H interstitial in amorphous In-W-Zn-O (In:W:Zn = 3:1:2), charge +1 (hydroxyl), O–Zn bond length 2.01 Å, O–In 2.27 and 2.39 Å, H to next O 2.01 Å; r²SCAN (remark: a learned potential made the glass; this method's wavenumbers just missed their lab check); O-H stretching frequency in the harmonic approximation: 3591 cm⁻¹; bond length d(O-H): 0.975 angstrom; H Bader charge: 0.60 e
interstitial H in amorphous In-Sn-Zn oxide (In:Sn:Zn = 1:1:1), charge +1, as a hydroxyl whose O is bonded to Sn at 2.10 Å, In at 2.24 Å, with the next O 1.95 Å from H; r²SCAN (remark: a learned potential made the glass; this method's wavenumbers just missed their lab check); O-H stretching frequency in the harmonic approximation: 3375 cm⁻¹; bond length d(O-H): 0.986 angstrom; H Bader charge: 0.62 e
H interstitial in amorphous Ga-Sn-Zn-O (Ga:Sn:Zn = 1:2:4), charge +1 (hydroxyl), O–Zn bond length 2.11 Å, O–Sn 2.12 and 2.27 Å, H to next O 1.87 Å; r²SCAN (remark: a learned potential made the glass; this method's wavenumbers just missed their lab check); O-H stretching frequency in the harmonic approximation: 3332 cm⁻¹; bond length d(O-H): 0.987 angstrom; H Bader charge: 0.62 e
interstitial H in amorphous Ga-Sn oxide (Ga:Sn = 1:1), charge -1, as a hydroxyl whose O is bonded to Ga at 1.87 Å, Ga at 1.92 Å, with the next O 1.53 Å from H; r²SCAN (remark: a learned potential made the glass; this method's wavenumbers just missed their lab check); O-H stretching frequency in the harmonic approximation: 2774 cm⁻¹; bond length d(O-H): 1.013 angstrom; H Bader charge: 0.60 e
hydrogen interstitial (H_i) in amorphous In-Hf oxide with In:Hf = 5:1, charge state +1, OH group bound to Hf (2.04 Å) and In (2.14 Å) through O, H···O distance to the next O 1.44 Å; r²SCAN (remark: a learned potential made the glass; this method's wavenumbers just missed their lab check); O-H stretching frequency in the harmonic approximation: 2650 cm⁻¹; bond length d(O-H): 1.015 angstrom; H Bader charge: 0.63 e
hydrogen interstitial (H_i) in amorphous In-Al oxide with In:Al = 2:1, q = -1, H attached to an O that binds In at 2.14 Å, 2.21 Å and 2.38 Å, with the second-nearest O 1.75 Å from H; r²SCAN (remark: a learned potential made the glass; this method's wavenumbers just missed their lab check); O-H stretching frequency in the harmonic approximation: 3232 cm⁻¹; bond length d(O-H): 0.989 angstrom; H Bader charge: 0.62 e
hydrogen interstitial (H_i) in amorphous In-Ti oxide with In:Ti = 5:1, q = +1, H attached to an O that binds In at 2.23 Å, 2.29 Å and 2.39 Å, with the second-nearest O 1.97 Å from H; r²SCAN (remark: a learned potential made the glass; this method's wavenumbers just missed their lab check); O-H stretching frequency in the harmonic approximation: 3618 cm⁻¹; bond length d(O-H): 0.972 angstrom; H Bader charge: 0.59 e
hydrogen interstitial (H_i) in amorphous In-Zn oxide with In:Zn = 2:1, charge +1 (hydroxyl), O–Zn bond length 2.00 Å, O–In 2.19 and 2.31 Å, H to next O 1.97 Å; r²SCAN (remark: a learned potential made the glass; this method's wavenumbers just missed their lab check); O-H stretching frequency in the harmonic approximation: 3478 cm⁻¹; bond length d(O-H): 0.978 angstrom; H Bader charge: 0.60 e
hydrogen interstitial (H_i) in amorphous In-Y oxide with In:Y = 5:1, q = -1, H attached to an O that binds In at 2.14 Å, 2.42 Å and 2.44 Å, with the second-nearest O 1.65 Å from H; r²SCAN (remark: a learned potential made the glass; this method's wavenumbers just missed their lab check); O-H stretching frequency in the harmonic approximation: 3132 cm⁻¹; bond length d(O-H): 0.994 angstrom; H Bader charge: 0.60 e
H interstitial in amorphous In-Sn-Zn-O (In:Sn:Zn = 4:1:1), charge -1 (hydroxyl), O–Zn bond length 2.01 Å, O–In 2.17 and 2.63 Å, H to next O 1.88 Å; r²SCAN (remark: a learned potential made the glass; this method's wavenumbers just missed their lab check); O-H stretching frequency in the harmonic approximation: 3603 cm⁻¹; bond length d(O-H): 0.970 angstrom; H Bader charge: 0.57 e
interstitial H in amorphous In-Sn oxide (In:Sn = 9:1), charge +1, as a hydroxyl whose O is bonded to In at 2.18 Å, In at 2.18 Å, with the next O 1.65 Å from H; r²SCAN (remark: a learned potential made the glass; this method's wavenumbers just missed their lab check); O-H stretching frequency in the harmonic approximation: 3222 cm⁻¹; bond length d(O-H): 0.987 angstrom; H Bader charge: 0.61 e
hydrogen interstitial (H_i) in amorphous In-Mg oxide with In:Mg = 5:1, charge state q = +1, hydroxyl with r(O–Mg) = 2.05, 2.15 Å, r(O–In) = 2.19 Å and r(H···O) = 1.89 Å to the next O; r²SCAN (remark: a learned potential made the glass; this method's wavenumbers just missed their lab check); O-H stretching frequency in the harmonic approximation: 3408 cm⁻¹; bond length d(O-H): 0.980 angstrom; H Bader charge: 0.60 e
hydrogen interstitial (H_i) in amorphous Sn-Zn oxide with Sn:Zn = 2:1, charge state +1, OH group bound to Zn (1.96 Å) and Sn (2.06 Å) through O, H···O distance to the next O 1.84 Å; r²SCAN (remark: a learned potential made the glass; this method's wavenumbers just missed their lab check); O-H stretching frequency in the harmonic approximation: 3310 cm⁻¹; bond length d(O-H): 0.986 angstrom; H Bader charge: 0.63 e